Computed values

At the r2SCAN level, hexagonal Sc3Ni2PdSn3 (space group P-62m, hexagonal) shows an Im ε_inter at ħω = 3 eV of 15 and an Im ε_inter at ħω = 5 eV of 9.5. At the r2SCAN+rVV10 level, monoclinic C7H4Cl2O (space group P2_1/c, monoclinic) shows a convex hull distance ΔE_hull of 292 meV per atom, an E_coh per atom of 5.06 eV/atom and a ρ_calc of 1.78 g cm⁻³. According to HSE06, RaCo2(PO4)2·H2O (space group C2) has a computed band-gap energy of 4.97 eV. At the r2SCAN+rVV10 level, Sr4Se3 (space group R-3m) shows a reflectance trough wavelength of 470 nm and a reflectance at the dip of 9 %.